Simulation summary

B in a subsurface interstitial site below the Si-terminated (011) face of RhSi in the MnP structure (a, b, c labelled so that b < a < c, 1.3 B atoms per square nanometre, most stable site 2.15 to 4.3 Å beneath the surface) was studied in rev-vdW-DF2, where its B vibrational frequency (lowest of three modes, frozen lattice) equals 328 cm^-1, its ν_mid(B) (middle of 3 modes, fixed host) equals 499 cm^-1 and its largest of the three boron vibration frequencies in the rigid-lattice approximation equals 530 cm^-1. Within r2SCAN+rVV10, polar orthorhombic HfO2 (Pca2₁) with N on 3.12% of anion sites, charge-compensated by vacancies on 1.56% of O sites (film normal (001), 0% biaxial strain, Hf32O61N2 supercell, collective polarization reversal through Pbcm (No. 57), oxygen crossing the cation planes) is found to have an average anion displacement relative to the cations of 0.700 angstrom and a path-averaged effective charge of an anion of -2.03 e.